Simulation summary

In the lab, AgBr (Fm-3m) shows a formation enthalpy of -100 kJ/mol (NaCl type).
Q: What does HSEsol give for B1 AgBr?
A: The energy of formation is -0.5 eV per atom.